(110) Ra2LaOsO6 surface [Fm-3m], 12.2 Å thick / DFT (PBEsol) (remark: not the ground state) / net moment: 0.21 μB/atom
Ti6V2FePt3N3 [C2/m] / rMS-RPBEl / net moment: 0.31 μB/atom
Ti4MnBi2 [I4/mcm], (100) surface, 10.4 Å film / DFT (PBEsol) / net moment: 0.11 μB/atom
Ti2AlN [P63/mmc], Rh substituting for Al, 12.5% Rh / DFT (PBEsol) / density of states within about 0.4 eV of the Fermi level: 0.462 states/eV per atom
CaPt3B [P-6m2], neutral H interstitial, 30 atoms per supercell / HSE12s / density of states within about 0.4 eV of the Fermi level: 0.171 states/eV per atom
Hf3Zr3CN3 [P1], neutral Hf on the Zr site (next to 2 C and 4 N), 30 atoms per supercell / hybrid DFT (HSE06) / density of states within about 0.4 eV of the Fermi level: 0.396 states/eV per atom
La8PtAs3Te4 [R-3m], neutral interstitial Te, 32 atoms per supercell / hybrid DFT (HSE06) / density of states within about 0.4 eV of the Fermi level: 0.418 states/eV per atom
Pd2AuCu2, film with its surfaces parallel to the (001) planes, approximately 9 Å in thickness, {110}-oriented in the parent tetragonal frame, nickel in place of the outermost palladium / DFT (PBEsol) / net moment: 0.06 μB/atom
Ca2Sn2Se3S [I4/mmm] / DFT (PBEsol) / volume: 25.3 Å³/atom
Zr2Pd9Ge [P4/mmm], Sc-on-Zr substitution, sublattice concentration 1/4 / DFT (r2SCAN) (remark: doubtful: the average over energy may be far from the value at the Fermi level itself, and can even change the other way) / density of states within about 0.4 eV of the Fermi level: 0.220 states/eV per atom
(11-20) Hf2ZnC surface [R-3m], 8.1 Å thick / SG4 / work function: 3.17 eV
LaI3 [Cmcm], nanosheet, 2 layers thick / HSE06+D3(BJ) / calculated smallest direct gap: 2.866 eV
V2Te3 [R-3c], neutral vanadium vacancy, 30 atoms per supercell / DFT (PBEsol) / density of states within about 0.4 eV of the Fermi level: 0.791 states/eV per atom / spin polarisation near the Fermi level: 3.48 % / net spin moment of the cell: 1.459 μB / largest spin moment on one atom: 1.593 μB
(100) ordered ZnSe0.4Te0.6 surface [Imm2], 4.2 Å thick / DFT (r2SCAN) / ionization energy: 5.80 eV
Cd6SSe3Te2 [Cm], neutral Te vacancy (site 2 of 2), 24 atoms per supercell / hybrid DFT (HSE06) / calculated widest gap near the Fermi level: 1.404 eV / calculated gap between filled and empty levels: 1.404 eV
RbAuHgS2 [P-1] / hybrid DFT (HSE06) / calculated widest gap near the Fermi level: 2.382 eV / calculated gap between filled and empty levels: 2.382 eV
PtTeCl2 [P-1], sheet, 1 layer / r2SCAN+rVV10 / ionization energy: 7.15 eV
FrRbMnF6 [F-43m] / HISS / largest spin moment on one atom: 2.684 μB
(100) Ti8Si surface [I4/mmm], 12.9 Å thick / DFT (PBEsol) / density of states within about 0.2 eV of the Fermi level: 1.279 states/eV per atom
(10-11) ZrTa2Ir2Ga2 surface [R-3m], 7.4 Å thick / DFT (LDA) / work function: 4.50 eV
CoAl5 [I4/mcm], neutral Al on the Co site, cobalt-rich, 24 atoms/cell / DFT (r2SCAN) / defect formation energy: 3.26 eV
Sr2BiF2 [I4/mmm] / r2SCAN+SOC / calculated band gap: 0.00 eV
Sr2Pd4AuGa3 [P-4m2] / PET-MAD-S 1.6 (machine-learned potential) / elastic constant C44: 20.19 GPa / Poisson's ratio (Hill average): 0.408
HfZrS3Te [P2/m], neutral S on the Te site, 24 atoms per supercell / rVV10 / mean outward shift of the defect site's first shell of neighbours: -0.081 Å / largest shift of a host atom: 0.089 Å
ordered PtS0.5Se1.5 [Cm] / DFT (r2SCAN) / density of states within about 0.4 eV of the Fermi level: 0.150 states/eV per atom
CaS2C2O6F6 [R-3], nanosheet, 1-layer / HSE06+D3 (remark: doubtful: two programs disagree under rVV10) / calculated smallest direct gap: 8.589 eV
α-PbO2-type CaCl2, Sc-on-Ca substitution, sublattice concentration 1/8 / DFT (PBEsol) / calculated widest gap near the Fermi level: 4.693 eV / calculated gap between filled and empty levels: 0.084 eV; vs lab value: undoped CaCl2 (Pnnm): band gap = 10.5 eV (single crystal, XPS and quantum yield)
Pb3CdSSe3 [Cm] / DFT (r2SCAN) / energy of formation: -0.67 eV/atom
(110) Co4Ni3 surface [Immm], 8.0 Å thick / DFT (r2SCAN) / surface energy: 2.25 J/m2
HfSn3S6Se2 [P3m1], neutral Se on the S site (site 5 of 6), supercell size: 36 atoms, reference: pure elements / r2SCAN+D3(BJ) / defect formation energy: 0.47 eV
BiNbO4 [Cmc21], (110) surface, 7.6 Å film / DFT (r2SCAN) / electron affinity: 4.12 eV
(100) Ga3NPAs surface [Imm2], 7.4 Å thick / MGGAC / electron affinity: 4.56 eV